[PBEsol] Ir(111), with a quarter layer of O in fcc hollows (2×2), band of the bend of CH bonded to two C and Ru (mixed with the C-C stretch of CH bonded to two C and Ru; the 4th highest in wavenumber of 6 such; 2 modes per cell) at the reacting site after the step RuCp2 → Ru(C5H5)* + C5H5*, supercell cross-section 1.0 nm² (remark: not checked against measurements; the product may have lower forms): infrared band strength per cell for out-of-plane polarisation = 1.3 km/mol
[HSE06-D3(BJ)//r2SCAN+rVV10] H-terminated Ge(100)-(2×1) (one H per dimer atom), etch step (*Ge)2GeI2 → the surface without it + GeI2(g) (GeI2 leaving; once the site has reacted with 1 HI), supercell cross-section 1.28 nm² (remark: r2SCAN+rVV10 missed its lab check on desorption): ΔE_rxn (to separated products) = 2.89 eV, desorption energy of the gas-phase product = 1.15 eV
[r2SCAN-D4//ωB97X-D3(BJ)] Ti(NH2)F3···NH3 precursor complex on the gas-phase protolysis pathway to Ti(NH2)2F2 + HF, total electron spin 0 (remark: not checked against measurements): 298 K enthalpy referenced to the isolated reactants = -63.8 kJ mol⁻¹
[HSE06 on r2SCAN geometries] ZnSe (space group F-43m), In on Zn's site at the Zn core of the 30° Shockley partial, Burgers vector 1/6⟨112⟩, line along ⟨110⟩, glide plane (111), core structure: glide set, unreconstructed, one defect per 16.0 Å of line (remark: the same calculation in r2SCAN missed its lab check in Si; includes the potential of a charged line, which depends on the cell): defect–dislocation interaction energy at defect charge q = +1, with attraction counted as positive = -0.27 eV
[binary-encounter-Bethe (BEB) theory on G0W0 levels//ωB97X-D3(BJ)] gaseous WCl2(OH), name: dichloro(hydroxo)tungsten (remark: not checked against measurements): maximum total EI cross section = 14.4 Å², electron impact energy at maximum σ_ion = 71 eV
[PBEsol ΔSCF on r2SCAN+rVV10 geometries] α-cristobalite SiO2(101) surface with 4.9 single silanol groups per nm², C atom (in a molecule with no bond to the surface; bonded to O and 2 C; one of 4 alike) of intact adsorbed Ni(acac)2, 0.61 nm⁻² coverage (remark: not checked against measurements; less sure, as electrons probably drifted into a level that the hole pulls down): core-level C 1s binding-energy shift (relative to C bonded to O and 2 C in gaseous Ni(acac)2) = 0.61 eV
[transition-state theory on r2SCAN+rVV10] Si0.5Ge0.5(100)-(2×1), with one Cl on each dimer atom, etch step (*Ge)GeCl3 + H(g) → *Ge• + GeHCl3(g) (H• breaking the last Ge-Ge back bond; once the site has reacted with 2 Cl2), at a site with one Ge that starts bonded to Cl at 2.17, Cl at 2.17, Cl at 2.19 and Ge at 2.57 Å, whose 2.57 Å bond breaks, 1.22 nm² cell (remark: this method missed its lab check on barriers; a lower path may exist; includes the strain of a crowded layer; one random arrangement of the alloy; semilocal DFT tends to lower or remove radicals' barriers): log10(r/s⁻¹) for barrier crossing per vacant site from the gas at 1 Torr and 25 °C = 1.4, log10(r/s⁻¹) for barrier crossing per vacant site from the gas at 1 Torr and 250 °C = 3.0, log10(r/s⁻¹) for barrier crossing per vacant site from the gas at 1 Torr and 600 °C = 3.8
[PBEsol on HSE06 geometries] hexagonal BN, complex of a missing nitrogen atom and magnesium at the boron position, at the measured lattice, charge -1, spin 1/2, about Cs symmetry, nucleus: N with 3 B at 1.46 to 1.55 Å, 1.55 Å from the atom with the most spin, mean of 2 alike: isotropic hyperfine parameter A_iso of ¹⁴N = -1.79 MHz, ¹⁴N anisotropic hyperfine constant b (A∥ = a + 2b) = 1.21 MHz, ¹⁴N nuclear quadrupole coupling constant = 1.00 MHz, site spin magnetisation (Voronoi-cell integration) = 0.021 electrons
[harmonic transition-state theory on RPBE//rev-vdW-DF2] the reaction CCHCHC* → CHCHC* + C* on Pt(111): log10 of the forward rate constant in s⁻¹ at 200 °C = -6.0, log10 of the forward rate constant in s⁻¹ at 300 °C = -2.6, log10 of the forward rate constant in s⁻¹ at 400 °C = -0.2, 300 °C reverse rate constant per site at unit coverages, log10(k/s⁻¹) = 1.7
[ωB97M-V/SMD//B3LYP-D4] reaction of HF with AlCl2(H2O)–PH2 (model compound for AlP) that cleaves the Al–P linkage in aqueous solution, 3 additional explicit water molecules, 1 M etchant, pathway in which the metal first binds the incoming group (remark: this method missed its lab check; the metal has fewer neighbors than in many solids, so may react far more easily than its film; the metal may hold too few waters; ωB97M-V's barriers on metals are below measured ones): Gibbs free energy barrier at 25 °C (largest rise from the reactants or any preceding minimum) = 58.0 kJ mol⁻¹, log10 k (Eyring, per bond, k in s⁻¹, 25 °C, 1 M etchant) = 2.6
[one-shot HSE06 on r2SCAN+rVV10 orbitals and geometries] vacuum-separated HfO2 (100) slab containing 6 cation planes and constructed from the non-centrosymmetric orthorhombic structure (space group Pca2_1), polar c axis, 1×2 surface cell (51 Å²), unpassivated, 2 Lu_Hf + 1 V_O per cell, Lu in the subsurface (second) cation layer (remark: not checked against measurements; the k-mesh can miss a band edge; 4f levels left out): dopant-side surface ionization potential = 8.03 eV, ionization energy at the surface far from the dopants = 8.45 eV, EA (surface nearest the dopants) = 2.85 eV, χ (surface far from the dopants) = 3.27 eV, calculated energy band gap (counting any surface states) = 5.18 eV
[ωB97X-D3(BJ)] transition structure for formation of SiH2FN(CH3)2 and SiHF3 via gas-phase ligand exchange of SiH3N(CH3)2 with SiF4, reaction path with spin multiplicity 1: imaginary frequency magnitude = 205 cm⁻¹, Si-Si bond length, additional bond between the reaction partners = 2.79 Å, Mayer bond order (MBO) of the additional Si···Si interaction between the reactants = 0.20, total Hirshfeld charge of the reactant 1 fragment = 0.20 e
[HISS] wurtzite GaN, complex of scandium at the gallium position and beryllium at the gallium position, total magnetization (μB): 1 for q = 0, 0 for q = -1 (remark: from an extrapolated curve; such barriers missed their lab check, and real ones can be far lower): Marcus electron-capture barrier, q = 0 = 0.67 eV, classical h⁺ capture barrier (CCD curve crossing, q_initial = -1) = 0.04 eV, ΔE_b for h⁺ capture (Marcus), initial charge state -1 = 0.02 eV
[ωB97X-D3(BJ)] gas-phase protonolysis TS for BH(CH3)2 + H2 → BH2CH3 + CH4, reaction path with spin multiplicity 1: length of the breaking B–C bond = 1.77 Å, Mayer bond order of the scissile boron–carbon bond = 0.71, breaking H–H bond length = 1.09 Å, Mayer BO (H-H, breaking) = 0.36, forming B–H bond length = 1.29 Å, forming-bond B-H Mayer BO = 0.55
[PBEsol] AlOs (space group Pm-3m), anti-site disordering, chemical long-range order 0.00 (1 ordered, 0 random), spin-polarized from a ferromagnetic start (remark: the lattice partly rebuilt itself on relaxing; a cell changed shape, which a film might not allow; relaxed without spin): minimum Al–Al nearest-neighbor distance = 2.50 Å, shortest Al–Os distance = 2.34 Å, minimum Os–Os nearest-neighbor distance = 2.44 Å
[DD-r2SCAN] zinc-blende InP (space group F-43m), N migration by the vacancy mechanism, path: the lowest for long-range travel, on P's site, paired with a vacancy of P, charge -1: barrier height for migration = 2.07 eV